bismuth aluminum sulfide Bi₃AlS₆ in #36 by r2SCAN+rVV10 and r2SCAN -> single-crystal elastic constant C44 18.6 GPa, single-crystal elastic constant C55 18.2 GPa, single-crystal elastic constant C66 14.9 GPa
B₄CO₄ in #82 by r2SCAN meta-GGA -> single-crystal elastic constant C16 -56.9 GPa
Cu2GeO3 in Cc by r2SCAN meta-GGA -> single-crystal elastic constant C46 -17.0 GPa
NpO₂(IO₃) in #33 by r2SCAN and HSE06 -> single-crystal elastic constant C11 124 GPa, single-crystal elastic constant C12 3.8 GPa, single-crystal elastic constant C13 7.1 GPa, single-crystal elastic constant C22 38.3 GPa, single-crystal elastic constant C23 36.3 GPa, single-crystal elastic constant C33 58.7 GPa
hexagonal YGaO₃ in #185 by r2SCAN meta-GGA -> single-crystal elastic constant C11 239 GPa, single-crystal elastic constant C12 112 GPa, single-crystal elastic constant C13 145 GPa, single-crystal elastic constant C33 318 GPa, single-crystal elastic constant C44 110 GPa
Mg₃SeS₂ in #9 by r2SCAN meta-GGA -> single-crystal elastic constant C46 -9.0 GPa
MgZnS2 in Cm by r2SCAN meta-GGA -> single-crystal elastic constant C11 119 GPa, single-crystal elastic constant C12 38.0 GPa, single-crystal elastic constant C13 49.5 GPa, single-crystal elastic constant C22 113 GPa, single-crystal elastic constant C23 52.7 GPa, single-crystal elastic constant C33 104 GPa
indium aluminum nitride InAlN₂ in #33 by r2SCAN meta-GGA -> single-crystal elastic constant C11 298 GPa, single-crystal elastic constant C12 127 GPa, single-crystal elastic constant C13 94.8 GPa, single-crystal elastic constant C22 298 GPa, single-crystal elastic constant C23 104 GPa, single-crystal elastic constant C33 323 GPa
calcium scandium aluminum selenide Ca₂ScAlSe₅ in #36 by r2SCAN meta-GGA -> single-crystal elastic constant C11 111 GPa, single-crystal elastic constant C12 26.0 GPa, single-crystal elastic constant C13 20.9 GPa, single-crystal elastic constant C22 74.2 GPa, single-crystal elastic constant C23 39.3 GPa, single-crystal elastic constant C33 55.6 GPa
Cu3TaTe3S in R3m by r2SCAN+rVV10 and r2SCAN -> single-crystal elastic constant C11 85.7 GPa, single-crystal elastic constant C12 28.3 GPa, single-crystal elastic constant C13 20.1 GPa, single-crystal elastic constant C33 62.9 GPa, single-crystal elastic constant C44 24.2 GPa, single-crystal elastic constant C14 1.2 GPa
half-Heusler TiIrSb in F-43m by r2SCAN meta-GGA -> single-crystal elastic constant C11 258 GPa, single-crystal elastic constant C12 129 GPa, single-crystal elastic constant C44 76.2 GPa
HgCd₂Se₂S in #36 by r2SCAN+rVV10 and r2SCAN -> single-crystal elastic constant C44 12.0 GPa, single-crystal elastic constant C55 12.0 GPa, single-crystal elastic constant C66 12.8 GPa
samarium gallium oxide Sm₃GaO₆ in #36 by r2SCAN meta-GGA -> single-crystal elastic constant C11 243 GPa, single-crystal elastic constant C12 84.6 GPa, single-crystal elastic constant C13 95.8 GPa, single-crystal elastic constant C22 234 GPa, single-crystal elastic constant C23 95.3 GPa, single-crystal elastic constant C33 283 GPa
InSbSe in Pm by r2SCAN+rVV10 and r2SCAN -> single-crystal elastic constant C46 -3.5 GPa
MgZrNi2Sb2 in I-42d by r2SCAN meta-GGA -> single-crystal elastic constant C11 215 GPa, single-crystal elastic constant C12 64.0 GPa, single-crystal elastic constant C13 61.1 GPa, single-crystal elastic constant C33 211 GPa, single-crystal elastic constant C44 69.2 GPa, single-crystal elastic constant C66 65.7 GPa
iron aluminum titanium oxide FeAlTiO₅ in #36 by r2SCAN+U and HSE06 -> single-crystal elastic constant C44 76.6 GPa, single-crystal elastic constant C55 113 GPa, single-crystal elastic constant C66 59.9 GPa
inverse spinel NiGa₂O₄ in #91 by r2SCAN+U and PBEsol+U -> single-crystal elastic constant C11 354 GPa, single-crystal elastic constant C12 120 GPa, single-crystal elastic constant C13 168 GPa, single-crystal elastic constant C33 300 GPa, single-crystal elastic constant C44 115 GPa, single-crystal elastic constant C66 68.1 GPa
CaLaNS in R3m by r2SCAN meta-GGA -> single-crystal elastic constant C11 136 GPa, single-crystal elastic constant C12 71.6 GPa, single-crystal elastic constant C13 49.4 GPa, single-crystal elastic constant C33 146 GPa, single-crystal elastic constant C44 46.9 GPa, single-crystal elastic constant C14 -8.1 GPa
Sr2GeSe4 in P21 by r2SCAN+rVV10 and r2SCAN -> single-crystal elastic constant C46 -0.6 GPa
SnSbBS₄ in #4 by r2SCAN+rVV10 and r2SCAN -> single-crystal elastic constant C44 4.2 GPa, single-crystal elastic constant C55 11.9 GPa, single-crystal elastic constant C66 9.6 GPa, single-crystal elastic constant C15 -4.1 GPa, single-crystal elastic constant C25 -0.6 GPa, single-crystal elastic constant C35 3.5 GPa
AgTaP₂O₆(P₂O₇) in #19 by r2SCAN meta-GGA -> single-crystal elastic constant C11 81.0 GPa, single-crystal elastic constant C12 17.9 GPa, single-crystal elastic constant C13 25.1 GPa, single-crystal elastic constant C22 130 GPa, single-crystal elastic constant C23 5.6 GPa, single-crystal elastic constant C33 42.5 GPa
ZrNiSn half-Heusler by r2SCAN meta-GGA -> single-crystal elastic constant C11 257 GPa, single-crystal elastic constant C12 69.6 GPa, single-crystal elastic constant C44 73.5 GPa
La₃Ge₆N₁₁ in #100 by r2SCAN meta-GGA -> single-crystal elastic constant C11 210 GPa, single-crystal elastic constant C12 94.1 GPa, single-crystal elastic constant C13 46.1 GPa, single-crystal elastic constant C33 221 GPa, single-crystal elastic constant C44 63.0 GPa, single-crystal elastic constant C66 99.7 GPa
CaSbF₅ in #9 by r2SCAN meta-GGA -> single-crystal elastic constant C11 39.4 GPa, single-crystal elastic constant C12 -7.6 GPa, single-crystal elastic constant C13 7.8 GPa, single-crystal elastic constant C22 66.9 GPa, single-crystal elastic constant C23 25.0 GPa, single-crystal elastic constant C33 53.5 GPa